First-principles data

Boltzmann equation in PET-OMat, on a structure that the potential relaxed and DFT didn't predicts that Sn2FeSbO8 (Cmmm) (temperature: 300) has a MLIP-BTE ⟨κ_lat⟩ at room temperature of 23.01 W/(m·K), a largest principal value of the lattice thermal conductivity tensor at room temperature (machine learning interatomic potential, phonon BTE) of 29.00 W/(m·K), a smallest principal value of the MLIP-based BTE lattice thermal conductivity tensor at room temperature of 19.69 W/(m·K), a max/min LTC anisotropy at room temperature (MLIP-BTE) of 1.47, a κ_L,avg (300 K, isotopically pure, BTE, MLIP) of 23.61 W/(m·K) and a mean ratio of phonon linewidth to phonon frequency at room temperature from the Boltzmann equation with MLIP force constants of 1.01 %. Boltzmann equation in PET-MAD, on a structure that the potential relaxed and DFT didn't predicts that IrCoAs6 (C2/m) (temperature: 300, grain: 50) has a MLIP-BTE ⟨κ_lat⟩ at room temperature of 16.34 W/(m·K), a largest principal value of the lattice thermal conductivity tensor at room temperature (machine learning interatomic potential, phonon BTE) of 16.74 W/(m·K), a smallest principal value of the MLIP-based BTE lattice thermal conductivity tensor at room temperature of 15.86 W/(m·K), a max/min LTC anisotropy at room temperature (MLIP-BTE) of 1.06, a κ_L,avg (300 K, isotopically pure, BTE, MLIP) of 16.36 W/(m·K) and a mean ratio of phonon linewidth to phonon frequency at room temperature from the Boltzmann equation with MLIP force constants of 0.26 %. Boltzmann equation in PET-MAD, on a structure that the potential relaxed and DFT didn't gives Re2WSe4 (P-1) (temperature: 300) a MLIP-BTE ⟨κ_lat⟩ at room temperature of 5.74 W/(m·K), a largest principal value of the lattice thermal conductivity tensor at room temperature (machine learning interatomic potential, phonon BTE) of 6.07 W/(m·K), a smallest principal value of the MLIP-based BTE lattice thermal conductivity tensor at room temperature of 5.41 W/(m·K), a max/min LTC anisotropy at room temperature (MLIP-BTE) of 1.12, a κ_L,avg (300 K, isotopically pure, BTE, MLIP) of 5.82 W/(m·K) and a mean ratio of phonon linewidth to phonon frequency at room temperature from the Boltzmann equation with MLIP force constants of 0.72 %. Boltzmann equation in PET-MAD, on a structure that the potential relaxed and DFT didn't gives calcite-type AlBO3 (R-3c) (temperature: 300) a MLIP-BTE ⟨κ_lat⟩ at room temperature of 40.50 W/(m·K), a largest principal value of the lattice thermal conductivity tensor at room temperature (machine learning interatomic potential, phonon BTE) of 40.89 W/(m·K), a smallest principal value of the MLIP-based BTE lattice thermal conductivity tensor at room temperature of 39.71 W/(m·K), a max/min LTC anisotropy at room temperature (MLIP-BTE) of 1.03, a κ_L,avg (300 K, isotopically pure, BTE, MLIP) of 41.07 W/(m·K) and a mean ratio of phonon linewidth to phonon frequency at room temperature from the Boltzmann equation with MLIP force constants of 0.59 %. Boltzmann equation in PET-MAD, on a structure that the potential relaxed and DFT didn't predicts that Ir7SnCuBi4Te3Se8 (R3) (temperature: 300) has a MLIP-BTE ⟨κ_lat⟩ at room temperature of 2.72 W/(m·K), a largest principal value of the lattice thermal conductivity tensor at room temperature (machine learning interatomic potential, phonon BTE) of 3.04 W/(m·K), a smallest principal value of the MLIP-based BTE lattice thermal conductivity tensor at room temperature of 2.55 W/(m·K), a max/min LTC anisotropy at room temperature (MLIP-BTE) of 1.19, a κ_L,avg (300 K, isotopically pure, BTE, MLIP) of 2.73 W/(m·K) and a mean ratio of phonon linewidth to phonon frequency at room temperature from the Boltzmann equation with MLIP force constants of 1.50 %. Boltzmann equation in PET-MAD, on a structure that the potential relaxed and DFT didn't gives InBeAsTe (P3m1) (temperature: 300) a MLIP-BTE ⟨κ_lat⟩ at room temperature of 14.77 W/(m·K), a largest principal value of the lattice thermal conductivity tensor at room temperature (machine learning interatomic potential, phonon BTE) of 16.53 W/(m·K), a smallest principal value of the MLIP-based BTE lattice thermal conductivity tensor at room temperature of 11.24 W/(m·K), a max/min LTC anisotropy at room temperature (MLIP-BTE) of 1.47, a κ_L,avg (300 K, isotopically pure, BTE, MLIP) of 15.46 W/(m·K) and a κ_C/(κ_P + κ_C) at room temperature (phonon BTE, ML potential) of 1.11 %. Boltzmann equation in PET-MAD, on a structure that the potential relaxed and DFT didn't gives InRbSb2As2 (C2) (temperature: 300) a MLIP-BTE ⟨κ_lat⟩ at room temperature of 1.34 W/(m·K), a largest principal value of the lattice thermal conductivity tensor at room temperature (machine learning interatomic potential, phonon BTE) of 2.26 W/(m·K), a smallest principal value of the MLIP-based BTE lattice thermal conductivity tensor at room temperature of 0.56 W/(m·K), a max/min LTC anisotropy at room temperature (MLIP-BTE) of 4.02, a κ_L,avg (300 K, isotopically pure, BTE, MLIP) of 1.35 W/(m·K) and a mean ratio of phonon linewidth to phonon frequency at room temperature from the Boltzmann equation with MLIP force constants of 1.68 %. Boltzmann equation in PET-MAD, on a structure that the potential relaxed and DFT didn't gives TiAlSbO6 (P42nm) (temperature: 300) a MLIP-BTE ⟨κ_lat⟩ at room temperature of 14.98 W/(m·K), a largest principal value of the lattice thermal conductivity tensor at room temperature (machine learning interatomic potential, phonon BTE) of 16.28 W/(m·K), a smallest principal value of the MLIP-based BTE lattice thermal conductivity tensor at room temperature of 14.33 W/(m·K), a max/min LTC anisotropy at room temperature (MLIP-BTE) of 1.14, a κ_L,avg (300 K, isotopically pure, BTE, MLIP) of 15.07 W/(m·K) and a mean ratio of phonon linewidth to phonon frequency at room temperature from the Boltzmann equation with MLIP force constants of 1.32 %. Boltzmann equation in PET-MAD, on a structure that the potential relaxed and DFT didn't predicts that GaZnHgCuSe4 (P-421m) (temperature: 300) has a MLIP-BTE ⟨κ_lat⟩ at room temperature of 1.06 W/(m·K), a largest principal value of the lattice thermal conductivity tensor at room temperature (machine learning interatomic potential, phonon BTE) of 1.33 W/(m·K), a smallest principal value of the MLIP-based BTE lattice thermal conductivity tensor at room temperature of 0.54 W/(m·K), a max/min LTC anisotropy at room temperature (MLIP-BTE) of 2.46, a κ_L,avg (300 K, isotopically pure, BTE, MLIP) of 1.08 W/(m·K) and a mean ratio of phonon linewidth to phonon frequency at room temperature from the Boltzmann equation with MLIP force constants of 3.98 %. Boltzmann equation in PET-MAD, on a structure that the potential relaxed and DFT didn't gives Rh3LaO6 (C2/m) (temperature: 300) a MLIP-BTE ⟨κ_lat⟩ at room temperature of 19.27 W/(m·K), a largest principal value of the lattice thermal conductivity tensor at room temperature (machine learning interatomic potential, phonon BTE) of 29.86 W/(m·K), a smallest principal value of the MLIP-based BTE lattice thermal conductivity tensor at room temperature of 5.87 W/(m·K), a max/min LTC anisotropy at room temperature (MLIP-BTE) of 5.08, a κ_L,avg (300 K, isotopically pure, BTE, MLIP) of 19.28 W/(m·K) and a mean ratio of phonon linewidth to phonon frequency at room temperature from the Boltzmann equation with MLIP force constants of 0.74 %. Boltzmann equation in PET-OMat, on a structure that the potential relaxed and DFT didn't gives Cu6PbO8 (Fm-3m) (temperature: 300, grain: 50) a MLIP-BTE ⟨κ_lat⟩ at room temperature of 10.82 W/(m·K), a largest principal value of the lattice thermal conductivity tensor at room temperature (machine learning interatomic potential, phonon BTE) of 10.82 W/(m·K), a smallest principal value of the MLIP-based BTE lattice thermal conductivity tensor at room temperature of 10.82 W/(m·K), a max/min LTC anisotropy at room temperature (MLIP-BTE) of 1.00, a κ_L,avg (300 K, isotopically pure, BTE, MLIP) of 11.12 W/(m·K) and a mean ratio of phonon linewidth to phonon frequency at room temperature from the Boltzmann equation with MLIP force constants of 1.58 %. Boltzmann equation in PET-MAD, on a structure that the potential relaxed and DFT didn't gives LaSbSiO6 (P312) (temperature: 300) a MLIP-BTE ⟨κ_lat⟩ at room temperature of 8.98 W/(m·K), a largest principal value of the lattice thermal conductivity tensor at room temperature (machine learning interatomic potential, phonon BTE) of 9.17 W/(m·K), a smallest principal value of the MLIP-based BTE lattice thermal conductivity tensor at room temperature of 8.60 W/(m·K), a max/min LTC anisotropy at room temperature (MLIP-BTE) of 1.07, a κ_L,avg (300 K, isotopically pure, BTE, MLIP) of 9.00 W/(m·K) and a mean ratio of phonon linewidth to phonon frequency at room temperature from the Boltzmann equation with MLIP force constants of 1.13 %. Boltzmann equation in PET-OMat, on a structure that the potential relaxed and DFT didn't predicts that MnBiPbO4 (P21/c) (temperature: 300) has a MLIP-BTE ⟨κ_lat⟩ at room temperature of 0.99 W/(m·K), a largest principal value of the lattice thermal conductivity tensor at room temperature (machine learning interatomic potential, phonon BTE) of 1.17 W/(m·K), a smallest principal value of the MLIP-based BTE lattice thermal conductivity tensor at room temperature of 0.88 W/(m·K), a max/min LTC anisotropy at room temperature (MLIP-BTE) of 1.33, a κ_L,avg (300 K, isotopically pure, BTE, MLIP) of 0.99 W/(m·K) and a mean ratio of phonon linewidth to phonon frequency at room temperature from the Boltzmann equation with MLIP force constants of 5.96 %. Boltzmann equation in PET-MAD, on a structure that the potential relaxed and DFT didn't predicts that ordered BeSn0.5Ge0.5P2 (P-4m2) (temperature: 300) has a MLIP-BTE ⟨κ_lat⟩ at room temperature of 44.96 W/(m·K), a largest principal value of the lattice thermal conductivity tensor at room temperature (machine learning interatomic potential, phonon BTE) of 54.50 W/(m·K), a smallest principal value of the MLIP-based BTE lattice thermal conductivity tensor at room temperature of 25.88 W/(m·K), a max/min LTC anisotropy at room temperature (MLIP-BTE) of 2.11, a κ_L,avg (300 K, isotopically pure, BTE, MLIP) of 54.19 W/(m·K) and a mean ratio of phonon linewidth to phonon frequency at room temperature from the Boltzmann equation with MLIP force constants of 0.33 %. Boltzmann equation in PET-OMat, on a structure that the potential relaxed and DFT didn't predicts that AuFeO2 (R-3m) (temperature: 300, grain: 50) has a MLIP-BTE ⟨κ_lat⟩ at room temperature of 22.81 W/(m·K), a largest principal value of the lattice thermal conductivity tensor at room temperature (machine learning interatomic potential, phonon BTE) of 35.18 W/(m·K), a smallest principal value of the MLIP-based BTE lattice thermal conductivity tensor at room temperature of 16.62 W/(m·K), a max/min LTC anisotropy at room temperature (MLIP-BTE) of 2.12, a κ_L,avg (300 K, isotopically pure, BTE, MLIP) of 22.85 W/(m·K) and a mean ratio of phonon linewidth to phonon frequency at room temperature from the Boltzmann equation with MLIP force constants of 1.38 %. Boltzmann equation in PET-OMat, on a structure that the potential relaxed and DFT didn't predicts that ZnCuO2 (I4/mcm) (temperature: 300) has a MLIP-BTE ⟨κ_lat⟩ at room temperature of 11.65 W/(m·K), a largest principal value of the lattice thermal conductivity tensor at room temperature (machine learning interatomic potential, phonon BTE) of 12.07 W/(m·K), a smallest principal value of the MLIP-based BTE lattice thermal conductivity tensor at room temperature of 11.44 W/(m·K), a max/min LTC anisotropy at room temperature (MLIP-BTE) of 1.06, a κ_L,avg (300 K, isotopically pure, BTE, MLIP) of 11.97 W/(m·K) and a mean ratio of phonon linewidth to phonon frequency at room temperature from the Boltzmann equation with MLIP force constants of 2.24 %. Boltzmann equation in PET-MAD, on a structure that the potential relaxed and DFT didn't predicts that Cs3TlSb2 (Ibam) (temperature: 300) has a MLIP-BTE ⟨κ_lat⟩ at room temperature of 0.31 W/(m·K), a largest principal value of the lattice thermal conductivity tensor at room temperature (machine learning interatomic potential, phonon BTE) of 0.39 W/(m·K), a smallest principal value of the MLIP-based BTE lattice thermal conductivity tensor at room temperature of 0.23 W/(m·K), a max/min LTC anisotropy at room temperature (MLIP-BTE) of 1.68, a κ_L,avg (300 K, isotopically pure, BTE, MLIP) of 0.31 W/(m·K) and a mean ratio of phonon linewidth to phonon frequency at room temperature from the Boltzmann equation with MLIP force constants of 4.80 %. Boltzmann equation in PET-MAD, on a structure that the potential relaxed and DFT didn't gives ZnCuAgSiTe4 (I-4) (temperature: 300) a MLIP-BTE ⟨κ_lat⟩ at room temperature of 3.78 W/(m·K), a largest principal value of the lattice thermal conductivity tensor at room temperature (machine learning interatomic potential, phonon BTE) of 3.99 W/(m·K), a smallest principal value of the MLIP-based BTE lattice thermal conductivity tensor at room temperature of 3.36 W/(m·K), a max/min LTC anisotropy at room temperature (MLIP-BTE) of 1.19, a κ_L,avg (300 K, isotopically pure, BTE, MLIP) of 3.84 W/(m·K) and a mean ratio of phonon linewidth to phonon frequency at room temperature from the Boltzmann equation with MLIP force constants of 1.51 %. Boltzmann equation in PET-MAD, on a structure that the potential relaxed and DFT didn't gives SnAl2ZnCaP4 (P3m1) (temperature: 300) a MLIP-BTE ⟨κ_lat⟩ at room temperature of 12.00 W/(m·K), a largest principal value of the lattice thermal conductivity tensor at room temperature (machine learning interatomic potential, phonon BTE) of 15.79 W/(m·K), a smallest principal value of the MLIP-based BTE lattice thermal conductivity tensor at room temperature of 4.42 W/(m·K), a max/min LTC anisotropy at room temperature (MLIP-BTE) of 3.57, a κ_L,avg (300 K, isotopically pure, BTE, MLIP) of 12.35 W/(m·K) and a mean ratio of phonon linewidth to phonon frequency at room temperature from the Boltzmann equation with MLIP force constants of 0.99 %. Boltzmann equation in PET-MAD, on a structure that the potential relaxed and DFT didn't gives Mg2Mo3O8 (P63mc) (temperature: 300) a MLIP-BTE ⟨κ_lat⟩ at room temperature of 16.59 W/(m·K), a largest principal value of the lattice thermal conductivity tensor at room temperature (machine learning interatomic potential, phonon BTE) of 19.99 W/(m·K), a smallest principal value of the MLIP-based BTE lattice thermal conductivity tensor at room temperature of 9.80 W/(m·K), a max/min LTC anisotropy at room temperature (MLIP-BTE) of 2.04, a κ_L,avg (300 K, isotopically pure, BTE, MLIP) of 17.37 W/(m·K) and a mean ratio of phonon linewidth to phonon frequency at room temperature from the Boltzmann equation with MLIP force constants of 1.00 %. Boltzmann equation in PET-MAD, on a structure that the potential relaxed and DFT didn't gives ordered Zr0.5Ti0.5O2 (P2/c) (temperature: 300) a MLIP-BTE ⟨κ_lat⟩ at room temperature of 5.64 W/(m·K), a largest principal value of the lattice thermal conductivity tensor at room temperature (machine learning interatomic potential, phonon BTE) of 7.14 W/(m·K), a smallest principal value of the MLIP-based BTE lattice thermal conductivity tensor at room temperature of 3.89 W/(m·K), a max/min LTC anisotropy at room temperature (MLIP-BTE) of 1.84, a κ_L,avg (300 K, isotopically pure, BTE, MLIP) of 5.68 W/(m·K) and a mean ratio of phonon linewidth to phonon frequency at room temperature from the Boltzmann equation with MLIP force constants of 2.70 %. Boltzmann equation in PET-MAD, on a structure that the potential relaxed and DFT didn't predicts that AlGa2Cu3Se6 (I-42d) (temperature: 300) has a MLIP-BTE ⟨κ_lat⟩ at room temperature of 4.37 W/(m·K), a κ_L,avg (300 K, isotopically pure, BTE, MLIP) of 4.41 W/(m·K), a mean ratio of phonon linewidth to phonon frequency at room temperature from the Boltzmann equation with MLIP force constants of 2.16 %, a four-phonon scattering rate normalized to the total rate for heat-carrying phonons at room temperature (BTE with MLP force constants) of 15.4 % and a phonon mean free path at which the normalized cumulative κ_L reaches 0.5 (BTE with an MLFF, T = 300 K) of 88.4 nm. Boltzmann equation in PET-MAD, on a structure that the potential relaxed and DFT didn't predicts that LiYF4 (I41/a) (temperature: 300, grain: 20) has a MLIP-BTE ⟨κ_lat⟩ at room temperature of 5.38 W/(m·K), a largest principal value of the lattice thermal conductivity tensor at room temperature (machine learning interatomic potential, phonon BTE) of 6.30 W/(m·K), a smallest principal value of the MLIP-based BTE lattice thermal conductivity tensor at room temperature of 4.92 W/(m·K), a max/min LTC anisotropy at room temperature (MLIP-BTE) of 1.28, a κ_L,avg (300 K, isotopically pure, BTE, MLIP) of 5.40 W/(m·K) and a mean ratio of phonon linewidth to phonon frequency at room temperature from the Boltzmann equation with MLIP force constants of 2.10 %. As measured, LiYF4 (I41/a) has a thermal conductivity of 6 W/(m K) (single crystal). Boltzmann equation in PET-MAD, on a structure that the potential relaxed and DFT didn't predicts that CdTe2 (Pa-3) (temperature: 300) has a MLIP-BTE ⟨κ_lat⟩ at room temperature of 0.69 W/(m·K), a largest principal value of the lattice thermal conductivity tensor at room temperature (machine learning interatomic potential, phonon BTE) of 0.69 W/(m·K), a smallest principal value of the MLIP-based BTE lattice thermal conductivity tensor at room temperature of 0.69 W/(m·K), a max/min LTC anisotropy at room temperature (MLIP-BTE) of 1.00, a κ_L,avg (300 K, isotopically pure, BTE, MLIP) of 0.69 W/(m·K) and a mean ratio of phonon linewidth to phonon frequency at room temperature from the Boltzmann equation with MLIP force constants of 7.31 %.